Simulation summary

## MoIr8 [I4/mmm], (100) surface, 8.1 Å film
GGA-PBEsol results
density of states within about 0.2 eV of the Fermi energy: 1.050 states/eV per atom

## Zr2CSi [Pmn21], (100) surface, 6.4 Å film
r²SCAN results
density of states within about 0.2 eV of the Fermi energy: 0.397 states/eV per atom

## rhombohedral Mg1 Rh4 Sb2 Y1 (11-20) [R-3m, #166], thickness t = 11.1 Å
r²SCAN results
density of states within about 0.2 eV of the Fermi energy: 0.557 states/eV per atom

## rhombohedral La2 Rh1 Se1 (11-20) [R-3m, #166], thickness t = 4.1 Å
HSEsol+SOC results
density of states within about 0.2 eV of the Fermi energy: 0.472 states/eV per atom

## rhombohedral Au4 La1 Mg2 Zn1 [R-3m, #166]
GGA-PBEsol results
density of states within about 0.2 eV of the Fermi energy: 0.484 states/eV per atom

## hexagonal Al3 Pt1 Ta2 (10-10) [P63/mmc, #194], thickness t = 4.5 Å
SOGGA results
density of states within about 0.2 eV of the Fermi energy: 1.033 states/eV per atom

## TiCo [Pnma], (100) surface, 13.0 Å film
DFT-LDA results
density of states within about 0.2 eV of the Fermi energy: 0.841 states/eV per atom

## La2NiGaSi2 [Imm2]
rMS-RPBEl results
density of states within about 0.2 eV of the Fermi energy: 0.620 states/eV per atom

## tetragonal ordered Mg0.5Zn0.5Hf2 (1 1 0) [P4/mmm, #123], thickness t = 8.9 Å
r²SCAN results
density of states within about 0.2 eV of the Fermi energy: 0.952 states/eV per atom

## tetragonal Ag1 Cu2 Ni1 (1 0 0) [I4/mmm, #139], thickness t = 7.5 Å
GGA-PBEsol results
remark: doubtful
density of states within about 0.2 eV of the Fermi energy: 0.633 states/eV per atom

## Pd1 Rh4, (001)-oriented film, ~14 Å slab cut parallel to {110} of the cubic parent structure, with Pt occupying the outermost Rh sites
optB88-vdW results
density of states within about 0.2 eV of the Fermi energy: 1.714 states/eV per atom

## tetragonal Al2 Au2 Zr1 (1 0 0) [P4/nmm, #129], thickness t = 4.1 Å
HSE results
density of states within about 0.2 eV of the Fermi energy: 0.574 states/eV per atom